First-principles data

Cs2Pb2STe2 (C2/m), (010) surface, 13.1 Å film; r²SCAN; ionization energy: 3.38 eV
Ge7Sn5 (P3), Ge-site P (PGe) (next to 1 Ge and 3 Sn), 1 in 21; OFR2; density of states within about 0.4 eV of the Fermi energy: 0.194 states/eV per atom
tetragonal BaO4W, W-site Ga (GaW), 1 in 4; GGA-PBEsol; net spin magnetic moment per cell: 2.999 μ_B; highest spin magnetic moment among all atomic sites: 0.551 μ_B
BaO6Ru2Sr (I-42m), (100) face, 8.3 Å film; r²SCAN; density of states within about 0.2 eV of the Fermi energy: 0.254 states/eV per atom; degree of spin polarisation around E_F: -39.54 %; highest spin magnetic moment among all atomic sites: 1.251 μ_B